O vacancy close to the GaN(0001)/Al₂O₃ interface, a-Al₂O₃ on Ga-face GaN(0001), interface 1, 1.1 Å into the a-Al₂O₃, 2 Al + 1 Ga neighbours; HSE06 hybrid DFT (remark: one site in one model; a metastable level; includes a wider rearrangement of the stack; not converged with the cell's size; this method missed its lab check; includes rebonding); vertical charge transition level above the GaN VBM (charge +1 → 0) 3.57 eV; E_rel (q: +1 → 0, after the vertical transition) 1.22 eV; vertical charge transition level above the GaN VBM (charge 0 → +1) 0.18 eV; E_rel (q: 0 → +1, after the vertical transition) 2.17 eV; configuration-coordinate difference ΔQ between the +1 and 0 charge states 13.7 amu^½ Å
an N vacancy near the interface of Si3N4 on the polar faces of GaN, 1.4 Å into the GaN from interface 1, the Ga face, (0001), of GaN against Si3N4, at a site bonded to 4 Ga; HSE06 hybrid DFT (remark: one site in one model; a metastable level; this method missed its lab check); vertical charge transition level above the GaN VBM (charge +3 → +2) 1.60 eV; E_rel (q: +3 → +2, after the vertical transition) 1.07 eV; configuration-coordinate difference ΔQ between the +3 and +2 charge states 4.3 amu^½ Å
near-interface V_O, SiO₂ on the polar faces of GaN, 1.2 Å deep in a-SiO₂ on Ga-face GaN (0001), interface 1, 1 Ga + 1 Si neighbours; HSE06 hybrid DFT (remark: one site in one model; a metastable level; this method missed its lab check; includes rebonding); vertical charge transition level above the GaN VBM (charge 0 → +1) 0.05 eV; E_rel (q: 0 → +1, after the vertical transition) 1.98 eV; configuration-coordinate difference ΔQ between the +1 and 0 charge states 13.8 amu^½ Å